Calculated properties

Mo2WRu3Ni6 in C2/m (-1.2% biaxial strain in the (001) plane) was studied in PET-OMat-S (machine-learned potential), where its average volume per atom equals 12.5 Å³/atom.

Within PET-OMat-S (machine-learned potential), Ta5In3 in Cmmm is found to have a formation energy of 0.15 eV/atom.

Within AM05, ordered Mg0.75Hg0.25Te in P-43m (under uniaxial strain of +1.5% in the [001] direction) is found to have an average volume per atom of 34.1 Å³/atom.

Within GGA-PBEsol, SrYGa in P4/nmm is found to have a DOS within ~0.2 eV of EF of 0.619 states/eV per atom, a Hill-averaged shear modulus GH of 17.18 GPa, a Young's modulus E in the Hill approximation of 44.08 GPa, a single-crystal elastic constant C11 of 60.22 GPa, a single-crystal elastic constant C12 of 6.78 GPa and a single-crystal elastic constant C13 of 29.50 GPa.

LaTi2Ir3 in P4/mmm was studied in HISS (remark: doubtful), where its DOS within ~0.2 eV of EF equals 0.107 states/eV per atom.

Within HSE06, Ca2Cu2AsSb in P-6m2 (-1.2% biaxial strain parallel to (10-10)) (remark: doubtful) is found to have a calculated band-gap energy of 0.25 eV.

TiRh5 in Cmmm (under uniaxial strain of -2% in the [001] direction) was studied in HISS, where its average volume per atom equals 13.5 Å³/atom.

Within MS-PBEl, AlTe in Fm-3m is found to have a DOS within ~0.2 eV of EF of 0.428 states/eV per atom and a Fermi velocity averaged over the Fermi surface of 10.21 10⁵ m/s.